Computed values

Within rSCAN, HfZr3C2N2 in Cm (remark: doubtful: it includes the strain energy of another functional's geometry) is found to have a formation energy from the elements of -1.60 eV atom⁻¹.
Ti2PN in P4/mmm, tetragonal was studied in PET-OMat-S (machine-learned potential), where its formation energy from the elements equals -1.03 eV atom⁻¹.
ordered In0.6Ga0.4As in R3m, rhombohedral was studied in PET-OMat-S (machine-learned potential), where its formation energy from the elements equals -0.25 eV atom⁻¹.
Ba2Co3As2P2 in Ibam, orthorhombic was studied in DFT (PBE), where its formation energy from the elements equals -0.67 eV atom⁻¹.
ordered Sn1.5Si0.5Pb3 in R3m, rhombohedral was studied in rSCAN (remark: doubtful: it includes the strain energy of another functional's geometry), where its formation energy from the elements equals 0.23 eV atom⁻¹.
Within PBE+U, CsMn3P5O19 in Cm, monoclinic is found to have a formation energy from the elements of -2.39 eV atom⁻¹.
MgGaB2C2 in Pmm2, orthorhombic was studied in PET-OMat-S (machine-learned potential), where its formation energy from the elements equals 0.24 eV atom⁻¹.
Within PET-OMAD-S (machine-learned potential), LiPt6Cd in P4/mmm, tetragonal is found to have a formation energy from the elements of -0.28 eV atom⁻¹.
GeSi5 in Cmc21, orthorhombic was studied in DFT-LDA, where its formation energy from the elements equals 0.12 eV atom⁻¹.
Within DFT-LDA, Li2ScSbS4 in C2/m, monoclinic (remark: doubtful: it includes the strain energy of another functional's geometry) is found to have a formation energy from the elements of -1.35 eV atom⁻¹.
Within PET-OMat-S (machine-learned potential), Fe2CoPt in Immm, orthorhombic is found to have a formation energy from the elements of -0.05 eV atom⁻¹.
Mg5SnO6 in Cm, monoclinic was studied in DFT-LDA (remark: doubtful: it includes the strain energy of another functional's geometry), where its formation energy from the elements equals -2.62 eV atom⁻¹.